Calculated properties

| compound | space group | system | theory | remark | ΔE$_{sub}$ [eV] |
|---|---|---|---|---|---|
| lautite (CuAsS) | - | Mn at the Cu position, 1 in 8 | GGA-PBEsol | - | 0.6 |
| Sc$_8$C$_5$ | #12 | Hf at the Sc position (site 2 of 3), 1 in 16 | GGA-PBEsol | - | -0.3 |
| Hf$_3$Cu$_4$Si$_4$ | #12 | In at the Si position (3-fold site), 1 in 12 | SG4 | doubtful: it includes the strain energy of another functional's geometry | 1.9 |
| AgGa$_2$AsSe$_2$ | #119 | Sn at the Ga position, 1 in 10 | SOGGA | doubtful: it includes the strain energy of another functional's geometry | 1.1 |
| Hf$_3$NbMo$_2$N$_6$ | #146 | Ta at the Nb position, 1 in 4 | r²SCAN | - | 0.1 |
| ordered ZnS$_{0.2}$Te$_{0.8}$ | #8 | Sb at the Zn position (next to 4 Te), 1 in 25 | r2SCAN+D3(BJ) | doubtful: it includes the strain energy of another functional's geometry | 3.0 |
| SrRu$_2$BGe$_2$ | #123 | K at the Sr position, 1 in 4 | optB88-vdW | doubtful: it includes the strain energy of another functional's geometry | 1.5 |
| stannite copper zinc germanium sulfide | #121 | B at the Ge position, 1 in 4 | HSE | doubtful: it includes the strain energy of another functional's geometry | 1.1 |
| Ba2CaYTe4 | P2/m | La substituting for Y, 1 in 4 | r2SCAN+rVV10 | doubtful: it includes the strain energy of another functional's geometry | -0.4 |
| PtTa2S6 | C2/m | Br substituting for S (site 2 of 3), 1 in 18 | BEEF-vdW | doubtful: it includes the strain energy of another functional's geometry | 0.5 |
| Bi$_2$InS$_4$I | #12 | As at the S position (next to 1 Bi and 2 In), 1 in 24 | GGA-PBEsol | - | 2.0 |
| Ca$_5$Ir$_3$O$_{12}$ | #189 | Se at the O position (4-fold site), 1 in 24 | r²SCAN | - | 3.0 |
| ordered Zr$_{0.5}$Ti$_{1.5}$Mn | #123 | vanadium at the Mn position, 1 in 8 | r²SCAN | - | 0.2 |
| Cu$_2$ZnSnS$_4$ (CZTS) | #31 | Pb at the Sn position, 1 in 4 | DFT-LDA | doubtful: it includes the strain energy of another functional's geometry | 0.9 |
| Nb$_3$MoN$_4$ | #187 | C at the N position (next to 6 Nb), 1 in 16 | HSE | - | 0.9 |
| Ta3V7Ge6 | P-62m | In substituting for Ge (next to 2 Ge, 2 Ta and 7 V), 1 in 12 | GGA-PBEsol | - | 2.0 |
| Y6In2N | Fm-3m | Tl substituting for In, 1 in 8 | GGA-PBEsol | - | 0.2 |
| TaMn$_4$Rh | #216 | Ni at the Rh position, 1 in 4 | r²SCAN | - | 0.8 |
| Y$_6$Se$_2$S$_3$ | #12 | Lu at the Y position (next to 6 S), 1 in 18 | GGA-PBEsol | - | 0.4 |
| TiNiP | #62 | Al at the Ni position, 1 in 8 | SOGGA11 | doubtful: it includes the strain energy of another functional's geometry | 1.2 |
| ordered Mg$_{0.5}$Zn$_{0.5}$Se | #8 | Cd at the Zn position (site 1 of 4), 1 in 8 | r²SCAN | - | 0.2 |
| BaLaCuS$_2$Se | #63 | Cl at the Se position, 1 in 6 | HSE | doubtful: it includes the strain energy of another functional's geometry | 0.6 |
| Ga$_6$N$_3$P$_2$As | #21 | Si at the P position, 1 in 4 | DFT-LDA | doubtful: it includes the strain energy of another functional's geometry | 2.1 |
| PdAl$_5$ | #140 | Zn at the Pd position, 1 in 8 | r²SCAN | doubtful | 2.6 |
| Ba$_2$CuGa$_7$ | #35 | Al at the Ga position (site 2 of 5), 1 in 21 | AM05 | doubtful: it includes the strain energy of another functional's geometry | 0.4 |
| MgHf$_2$Ga$_9$ | #123 | Ta at the Hf position, 1 in 8 | r²SCAN | - | 1.4 |
| Ca2Ag5Zn5 | Pmmm | Y substituting for Ca (next to 10 Ag and 8 Zn), 1 in 4 | r²SCAN | - | -0.1 |
| Au$_3$Ag$_2$In$_3$ | #193 | Ni at the Ag position, 1 in 8 | r²SCAN | - | 0.7 |
| Pt$_3$Al | #140 | Mg at the Al position, 1 in 8 | r²SCAN | - | 0.6 |
| MgCu2SiS3Se | Cm | O substituting for S (site 1 of 2), 1 in 15 | r²SCAN | - | -1.8 |
| Sb$_2$STe$_2$ | #8 | Br at the S position (3-fold site), 1 in 6 | SevenNet-0+D3(BJ) (machine-learned potential) | - | -0.7 |
| Sc$_5$Ge$_3$ | #193 | Ag at the Sc position (15-fold site), 1 in 20 | vdW-DF-C09 | doubtful: it includes the strain energy of another functional's geometry | 1.8 |